Simulation summary

When PbThF6 in P-6 (gap: HSE06) is calculated with the Bethe-Salpeter equation (on r2SCAN's bands), the S_1 exciton binding energy (BSE) is 1.326 eV, the first bright exciton energy above S_1 is 32 meV, the total oscillator strength f_tot of the first bright exciton is 0.50 per nm³, the lowest bright exciton oscillator strength for optimally polarised light is 0.8 per nm³ and the singlet–triplet exchange splitting of the lowest exciton is 309.0 meV.
When apatite-type Pb5(AsO4)3Cl (gap: HSE06) is calculated with the Bethe-Salpeter equation (on r2SCAN's bands), the S_1 exciton binding energy (BSE) is 0.385 eV, the first bright exciton energy above S_1 is 129 meV, the energy difference ΔE between the first non-dark singlet state and the lowest singlet state is 0.000 meV, the total oscillator strength f_tot of the first bright exciton is 1.47 per nm³, the lowest bright exciton oscillator strength for optimally polarised light is 2.2 per nm³ and the singlet–triplet exchange splitting of the lowest exciton is 114.9 meV.
We ran the Bethe-Salpeter equation (on r2SCAN's bands) on K1 Na2 O4 V1 in Pmn21 (gap: HSE06) and found that its S_1 exciton binding energy (BSE) is 3.254 eV, its first bright exciton energy above S_1 is 326 meV, its total oscillator strength f_tot of the first bright exciton is 0.23 per nm³, its lowest bright exciton oscillator strength for optimally polarised light is 0.7 per nm³ and its singlet–triplet exchange splitting of the lowest exciton is 351.5 meV.
We ran the Bethe-Salpeter equation (on r2SCAN's bands) on F2 Na5 O4 V1 in P21 and found that its S_1 exciton binding energy (BSE) is 3.538 eV, its first bright exciton energy above S_1 is 397 meV, its energy difference ΔE between the first non-dark singlet state and the lowest singlet state is 397 meV, its total oscillator strength f_tot of the first bright exciton is 0.12 per nm³, its lowest bright exciton oscillator strength for optimally polarised light is 0.3 per nm³ and its singlet–triplet exchange splitting of the lowest exciton is 423.2 meV.
We ran the Bethe-Salpeter equation (on r2SCAN's bands) on Br6 Ca1 Sr2 in Pbcn (gap: HSE06) and found that its S_1 exciton binding energy (BSE) is 0.819 eV.
We ran the Bethe-Salpeter equation (on r2SCAN's bands) on cubic potassium hexafluorosilicate in Fm-3m and found that its S_1 exciton binding energy (BSE) is 2.012 eV, its first bright exciton energy above S_1 is 711 meV, its total oscillator strength f_tot of the first bright exciton is 10.70 per nm³, its lowest bright exciton oscillator strength for optimally polarised light is 10.7 per nm³ and its singlet–triplet exchange splitting of the lowest exciton is 251.7 meV.
When cubic sodium thiophosphate is calculated with the Bethe-Salpeter equation (on r2SCAN's bands), the S_1 exciton binding energy (BSE) is 0.538 eV and the singlet–triplet exchange splitting of the lowest exciton is 250.3 meV.
When Ag1 Cs2 F5 in C2/m (gap: HSE06) is calculated with the Bethe-Salpeter equation (on r2SCAN's bands), the S_1 exciton binding energy (BSE) is 2.688 eV, the first bright exciton energy above S_1 is 1537 meV, the total oscillator strength f_tot of the first bright exciton is 0.14 per nm³, the lowest bright exciton oscillator strength for optimally polarised light is 0.4 per nm³ and the singlet–triplet exchange splitting of the lowest exciton is 441.9 meV.